Computed values

Al2NaKH8 (No. 148) / r²SCAN / volume per atom: 14.4 A^3/atom